H_i in a-In-Zn-O (In:Zn = 5:1), sample average; HSE06 (relaxed in HSE06) (remark: a learned potential made the glass; the activation energy is too high, to judge by measurements); long-range E_m from the lowest-energy site in the +1 charge state: 1.29 eV
second transition state for cleavage of the Si-N bond in the silicon nitride cluster model Si(NH₂)₂(OH)-NHSiH₃ by aqueous H₂PO₄⁻, 3 further explicit waters, etchant at 1 mol/L, associative path; at this point: H transfer; B3LYP-D4/C-PCM; internuclear distance of the scissile Si–N bond to the leaving group: 1.872 Å; imaginary frequency magnitude: 874 cm⁻¹
gas-phase reaction BEt → B + Et; a collision-limit estimate on PBE0-D3(BJ) (remark: not checked against measurements); maximum possible log10 k∞ at 200 °C, k∞ in s⁻¹: -22.6; maximum possible log10 k∞ at 300 °C, k∞ in s⁻¹: -15.7; maximum possible log10 k∞ at 400 °C, k∞ in s⁻¹: -10.8
HfCp2Me2 adsorbed on amorphous SiO2 with 4.1 F per nm², coverage 0.69 per nm², intact; ωB97M-V//r²SCAN+rVV10 (remark: not checked against measurements; one small patch, and a learned potential made the glass; the surface is metastable, as it has a lower form); binding energy to the surface (negative if bound): -0.78 eV
a-InZnO (In:Zn = 1:1), O atom (bonded to 2 In and 2 Zn; 3.93 Å from the defect) at interstitial H (charge +1; as a hydroxyl; nearest metals In at 2.5 Å, In at 2.6 Å, In at 2.9 Å, In at 3.2 Å and Zn at 3.2 Å); DFT (r2SCAN) (remark: such values missed their lab check; a learned potential made the glass; includes a lasting rearrangement of the glass; the sign means little, as η is near 1); C_Q(¹⁷O): -1.52 MHz; asymmetry η_Q of the quadrupole coupling tensor: 0.90
amorphous HfO2 with 6.7 OH per nm², surface Hf atom (bonded to 7 O; 2.6 Å below the adsorbate-free surface's top heavy atom) beside intact adsorbed Sn(NMe2)4, coverage 0.84 per nm²; r²SCAN ΔSCF on r²SCAN+rVV10 geometries (remark: its lab check passed, but had no case like this; one small patch, and a learned potential made the glass; at best metastable, as a reacted form is lower; a bond of the surface opens; less sure for a transition metal in a compound); Hf 4f7/2 core-level shift with respect to the substrate line: 0.57 eV; ΔBE_initial(Hf 4f7/2) vs. substrate peak: 0.43 eV; final-state contribution to the Hf 4f7/2 core-level shift relative to the substrate peak: 0.14 eV
Si (silicon), Be on a lattice site (BeSi), charge -1, spin 1/2, about C3v symmetry, nucleus: Si with 3 Si at 2.36 Å and 1 Be at 2.37 Å, with the most spin; DD-PBE0 on HSE06 geometries (remark: probably depends on the cell's size; the isotropic part lacks core polarization); Si-29 contact hyperfine constant: -82.8 MHz; ²⁹Si anisotropic hyperfine parameter b (with A∥ = a + 2b): -21.8 MHz
gas-phase dissociation Se(vinyl)Cl⁻ → Se(vinyl)⁻ + Cl; ωB97M-V//ωB97X-D3(BJ) (remark: not checked against measurements); dissociation energy D_0: 2.16 eV
Ge(111) surface with each topmost Ge atom bonded to one H atom, etch step (*Ge)3GeH + HBr(g) → (*Ge)3GeBr + H2(g) (HBr replacing H), periodic slab with a lateral area of 1.25 nm²; HSE06-D3(BJ)//r²SCAN+rVV10 (remark: not checked against measurements); reactant adsorption energy (negative if bound): -0.21 eV; E_rxn (non-interacting products minus non-interacting reactants): -0.94 eV; reaction energy before product desorption (relative to isolated reactants): -1.00 eV; desorption energy of the gas-phase product: 0.06 eV
Si₃N₄ (silicon nitride), recoiling N atom, prototype: β-Si₃N₄, PKA site: on 3-fold axis, CN = 3 (Si), cell: 182 atoms, T = 0 K, PKA direction: [-0.01 0.26 -0.26 -1], angle to PKA→bonded neighbor vector: 64°, impact parameter b = 1.5 Å for N 2.4 Å ahead, E_PKA = 17.2 eV, one trajectory; r²SCAN molecular dynamics; excess potential energy over the defect-free crystal at t = 27.96 fs: 12.48 eV; excess potential energy over the defect-free crystal at t = 40.49 fs: 13.97 eV; excess potential energy over the defect-free crystal at t = 60.24 fs: 12.62 eV; excess potential energy over the defect-free crystal at t = 86.89 fs: 11.53 eV; excess potential energy over the defect-free crystal at t = 132.51 fs: 12.58 eV; excess potential energy over the defect-free crystal at t = 195.66 fs: 11.71 eV
3C-SiC (space group F-43m), Fe on Si's site, charge -1, 5 unpaired electrons; HSE06 (partly with r²SCAN force constants) + T-matrix (remark: not checked against measurements; the defect's scattering is probably a little low; a weak resonance can come from the cell's size; leaves out scattering by the defect's spin or reorientation); resonant frequency of phonon–defect scattering: 6.2 THz
pair of neutral Si and Ag atoms in vacuum, CM-frame energies, classical scattering off the repulsive wall of the lowest electronic state found; scalar-relativistic Hartree-Fock (remark: not checked against measurements); transport cross section at 100 eV: 3.68 Å²; transport cross section at 300 eV: 2.31 Å²; transport cross section at 1000 eV: 1.17 Å²; transport cross section at 3000 eV: 0.561 Å²